Computed values

Compound & Symmetry & Functional & Remark & Formation energy per atom [eV atom⁻¹] \\
\hline
YScGa2O4Se2 & I4mm & GGA-PBEsol & - & -2.25 \\
monoclinic hafnium zirconium titanium nitride Hf$_{4}$ZrTiN$_{4}$ & P2/m, monoclinic & r²SCAN & - & -1.58 \\
tetragonal Hg$_{2}$SnGeP$_{4}$ & I-4, tetragonal & DFT-LDA & - & 0.00 \\
orthorhombic InSbTe$_{3}$ & Cmc2$_{1}$, orthorhombic & MS1 & doubtful: it includes the strain energy of another functional's geometry & -0.18 \\